First-principles data

| crystal | symmetry | system | theory | result |
|---|---|---|---|---|
| SrRhSn | P4/nmm | (100) surface, 6.7 Å film | HSEsol | theoretical band gap 0.00 eV |
| Ag7Pt3 | - | (110) film, slab thickness ca. 9 Å, Miller indices {111} referred to the underlying cubic lattice | DFT-PBEsol | lattice constant a 4.923 Å; lattice constant b 14.12 Å; mean distance to the nearest neighbour 2.763 Å; height between the outermost atoms 7.078 Å |